Simulation summary

GeSi10C (P3m1, trigonal), -2% equibiaxial strain in (0001) | r²SCAN (remark: without LO-TO splitting) | highest optical phonon frequency at Γ 736 1/cm